Simulation summary

According to r2SCAN+U, MgNiO2 [Pnnm] has a magnetization M of 0.0 μ_B/atom.
At the r2SCAN meta-GGA level, Li₅BO₄ [Pmmn] shows a bulk modulus B0 of 102 GPa.
According to r2SCAN+rVV10, Ni₂SiTe₄ [Pm] has a magnetization M of 0.0 μ_B/atom.
At the r2SCAN+rVV10 level, Ag22Cd17S8 [P-4m2] shows a bulk modulus B0 of 79 GPa.
At the HSEsol level, BaSr₂Tc₃O₉ [I4/mmm] shows a calculated band gap of 2.7 eV.
At the r2SCAN+rVV10 level, LaNi2Au3Sb4 [R-3m] shows a ρ_calc of 10.44 g/cc, an energy above the convex hull of competing phases of 162 meV per atom, a cohesive energy of 3.98 eV atom⁻¹ and an electronic density of states at the Fermi level N(EF) of 0.52 per eV per atom.
According to r2SCAN+rVV10, ZrAsP [P4/nmm] has a ΔHf of -1.0 eV atom⁻¹.
According to r2SCAN meta-GGA, a (001)-oriented SrCaFe₃RuSi₄ surface [P4/nmm] has a surface formation energy of 1.2 J/m2.
According to r2SCAN+rVV10, PrB₂O₄Cl [P1̄] has a shear modulus of 41.3 GPa.
At the r2SCAN meta-GGA level, ZnCr4N5 [I4/m] shows a bulk modulus B0 of 257 GPa.
According to derived from the RPA on the spins' coupling (on r2SCAN+U's orbitals), Mg₃V₇Si₅O₂₀ [C2/m] has a RPA energy of the ferromagnetic state relative to the most stable antiparallel order of 284 meV per magnetic atom.
According to a study of an altermagnet's splitting in HSE06 (with r2SCAN's k-mesh correction), CaMnO₃ [Cmcm] (remark: from a coarse k-mesh) has a mean altermagnetic spin-splitting energy calculated with the HSE06 hybrid functional of 0.038 eV.